With HSE06+D3, we obtain for orthorhombic F3 P1 S1 (No. 31) a distance from S to its farthest first-shell neighbor of 1.859 angstrom.